Computed values

## monoclinic Al3TeSe3 in Pm, no. 6
r²SCAN+D3(BJ) results
remark: doubtful: it includes the strain energy of another functional's geometry
mixing energy relative to Al3Se4 and Al3Te4 in the R-3m structure: 21.55 meV per atom

## Al6Te7Se in Pm
SG4 results
remark: doubtful: it includes the strain energy of another functional's geometry
mixing energy relative to Al3Se4 and Al3Te4 in the R-3m structure: 19.31 meV per atom